GePtS4 in C2/m by r2SCAN+rVV10 and r2SCAN -> wavenumber ν̃ of the most intense IR line 275 cm^-1, integrated intensity of the strongest infrared absorption band 358 km/mol, total infrared absorption intensity 1455 km/mol, highest polar LO phonon frequency 354 cm^-1
TlClO3 in R3m by r²SCAN -> highest polar LO phonon frequency 994 cm^-1
Ag2GeS2Se2Sr in C2, hole transport by HSE06 with spin–orbit coupling -> max. power factor/τ (T = 300 K) 2.9 ×10¹⁰ W/(m K² s), max. power factor/τ (T = 600 K) 7.9 ×10¹⁰ W/(m K² s), max. power factor/τ (T = 900 K) 14 ×10¹⁰ W/(m K² s)
Li4P4O8N4H4·4H2O in P-1, electron transport by r2SCAN with spin–orbit coupling -> thermopower at 900 K for a doping level of 1e+18 cm⁻³ -568 μV/K, thermopower at 900 K for a doping level of 1e+19 cm⁻³ -371 μV/K, thermopower at 900 K for a doping level of 1e+20 cm⁻³ -184 μV/K
CoMnO6W in P-31c by r2SCAN+U -> square root of the c-axis mean-square displacement (MSD) of O at 298 K 0.074 Å, r.m.s. amplitude of thermal vibration of O transverse to the c-axis at T = 298 K 0.071 Å
BeHgS2 in Pmn21 by r²SCAN (remark: signs depend on the cell's orientation) -> piezoelectric modulus e15 0.08 C/m², piezoelectric modulus e24 -0.47 C/m², piezoelectric modulus e31 0.27 C/m², piezoelectric modulus e32 0.03 C/m², piezoelectric modulus e33 0.06 C/m²
HgCd2Te3 in Cc by r2SCAN and r2SCAN+rVV10 -> electronic dielectric constant 9.21, ionic dielectric constant 4.56, refr. index 3.04, birefringence Δn 0.015, reflectivity below the band gap 0.254, electronic polarizability 36.3 Å³ per formula unit
BMo in I41/amd by r²SCAN -> energy below which phonons contribute half of the electrical resistivity at 77 K 25 meV
Al2Cu2Se3Te in C2 by r²SCAN -> maximum thickness-shear-mode (TSM) coupling coefficient k² 0.0 %, highest transverse thin-film piezoelectric coefficient e31,f 0.05 C/m², energy-harvesting figure of merit FOM_max 0 GPa
Ba4Mn3HfO12 in R-3m by r2SCAN+U -> square root of the c-axis mean-square displacement (MSD) of O at 298 K 0.080 Å, r.m.s. amplitude of thermal vibration of O transverse to the c-axis at T = 298 K 0.080 Å
Ba2InLuSe5 in Cmc21, temperature: 300 K by r2SCAN+rVV10 -> intragrain lattice thermal conductivity along a for a grain size of 100 nm 2.3 W/(m·K), intragrain lattice thermal conductivity along b for a grain size of 100 nm 0.65 W/(m·K), grain-interior phonon thermal conductivity parallel to c at 100 nm grain size 0.93 W/(m·K)
AuBaLaS3 in Cmcm, electron transport by r2SCAN with spin–orbit coupling -> maximum S²σ/τ at 300 K for abs(S) ≥ 100 μV/K 7.4 ×10¹⁰ W/(m K² s)
F6Mn2Sr in P-31m, temperature: 300 K by r2SCAN+U -> phonon thermal conductivity (κph) 3.0 W/(m·K), isotopically pure lattice thermal conductivity 3.1 W/(m·K), lattice thermal conductivity of a polycrystal with 100 nm grains 2.4 W/(m·K), lattice component of thermal diffusivity 1.3 mm²/s, CV per unit volume 2.41 MJ/(m³ K), heat-capacity-weighted anharmonic linewidth (% of frequency) 4.2
CsF4IO in Pnma by r²SCAN -> maximum phonon wavenumber 900 cm^-1, highest zone-center longitudinal optical phonon frequency 900 cm^-1, mean phonon frequency 239 cm^-1, Debye characteristic temperature from the first moment of the phonon spectrum 458 K, largest phonon band gap 336 cm^-1, E_ZPE 44.4 meV per atom
F7ScSn in P21 by r²SCAN -> highest longitudinal piezoelectric constant e 0.37 C/m², highest transverse thin-film piezoelectric coefficient e31,f 0.40 C/m²
rhombohedral Ca3SiO5 in R3m by r²SCAN -> square root of the c-axis mean-square displacement (MSD) of Ca at 298 K 0.084 Å, r.m.s. amplitude of thermal vibration of Ca transverse to the c-axis at T = 298 K 0.079 Å, square root of the c-axis mean-square displacement (MSD) of Si at 298 K 0.071 Å, r.m.s. amplitude of thermal vibration of Si transverse to the c-axis at T = 298 K 0.064 Å, square root of the c-axis mean-square displacement (MSD) of O at 298 K 0.098 Å, r.m.s. amplitude of thermal vibration of O transverse to the c-axis at T = 298 K 0.091 Å